Computed values

Calculations on HfMgSc$_{2}$ (space group P4/mmm) with r2SCAN meta-GGA yield a density of electronic states g(E) within roughly 0.4 eV on either side of the Fermi level of 0.974 states/eV per atom.
With r2SCAN+SOC, we obtain for Pb substituting for In (4-fold site) in CaIn5O8 (space group F-43m) (1 in 20) a density of electronic states g(E) within roughly 0.4 eV on either side of the Fermi level of 0.075 states/eV per atom.
Calculations on a (110) film of Cs2NaScH6 (about 9 Å thick, with F for the outermost H) with HSE06 hybrid DFT yield a CBM depth below vacuum of 1.8 eV.
With MACE-MPA-0 (machine-learned potential), we obtain for Ba$_{2}$BiCaO$_{6}$ (space group R$\bar{3}$) (remark: without LO-TO splitting) a top zone-centre optical mode of 593 1/cm.
Calculations on CaMgPt2Al (space group I-4m2) with v2-sregTM yield a theoretical energy band gap of 0.0 eV.
Calculations on 1T-niobium disulfide (space group P$\bar{3}$m1) with HSE06+D3(BJ) yield a density of electronic states g(E) within roughly 0.4 eV on either side of the Fermi level of 0.445 states/eV per atom.
Calculations on the point defect Sb$_{\mathrm{Zn}}$ (4-fold site) in Ga$_{2}$N$_{8}$Si$_{3}$Zn$_{3}$ (space group Cmm2) (sublattice concentration 1/6) with DFT (PBEsol) (remark: doubtful) yield a net magnetic moment of the simulation cell (spin only) of 0.109 Bohr magnetons and a maximum local spin moment of 0.011 Bohr magnetons.
Calculations on the CN$_{5}$Nb$_{2}$Ti$_{4}$ (100) surface (space group C2/m) (9.1 Å thin film) with DFT (PBEsol) yield a specific surface energy of 2.7 J m-2.
With r2SCAN meta-GGA, we obtain for the neutral point defect Pd$_{\mathrm{Nb}}$ in NbPdTiZn (space group P4mm) (32-site supercell, all Δμ = 0 relative to the elemental phases) an E$_{f}$ of -0.4 eV.
With HSE06 hybrid DFT, we obtain for a neutral S vacancy (site 4 of 7) in Nb3MoS7Se (space group R3m) (36-atom cell, from the pure elements) (remark: doubtful: it includes the strain energy of another functional's geometry) an E$_{f}$ of 1.9 eV.
Calculations on the CoNb$_{8}$ (100) surface (space group I4/mmm) (4.8 Å thin film) with HSE06 hybrid DFT (remark: doubtful: it includes the strain energy of another functional's geometry) yield a specific surface energy of 2.4 J m-2.
Calculations on a Ce_Al^{0} center (4-fold site) in CePtAl4Ge2 (space group #166) (32 atoms per supercell, pure elements as reference) with SevenNet-l3i5 (machine-learned potential) yield an E$_{f}$ of 0.9 eV.